formula; space group; system; functional; calculated band gap [eV]; measured
layered perovskite Sr2RuO4; I4/mmm; -2.4% biaxial strain in the (001) plane, other dimensions held; DFT (PBE); 0.00; -
ZrSnTe4; P2/m; ε_[001] = +3%, uniaxial; PBE+D3(BJ); 0.00; -
InAlPAs; Pmm2; (001) plane strained biaxially by +3%, remaining dimensions unchanged; revPBE+D3(BJ); 0.61; -
Cd2SeTe; R3m; -; HSE06@PBE; 0.91; -
AlAs; -; P = 2 GPa; GW (G0W0@PBE); 2.02; AlAs (F-43m) at ambient pressure: band gap = 2.2 eV (298 K)
TaVO4; Cmmm; keeping the TaWO4 lattice; DFT (PBEsol); 0.00; -
BP; -; free-standing 2D crystal; DFT (PBE); 0.92; -
CuAu-ordered GaAlN2; P-4m2; (110) plane strained biaxially by -1%; GW (G0W0@PBE); 3.88; -
Ag3Cu2NiSn2; R3m; P = 12 GPa; DFT (PBEsol); 0.00; -
beta-MoGe2; -; (001) plane strained biaxially by +1%, remaining dimensions unchanged; DFT (PBEsol); 0.00; unstrained MoGe2 (phase not stated): band gap = 0 eV (metallic, no gap)
SnO2; P3_221; -; DFT (PBEsol); 1.70; SnO2 (P42/mnm): band gap = 3.7 eV (n-type)
KRbCr2O3; R-3m; P = 3 GPa; HSE06 hybrid DFT; 0.00; -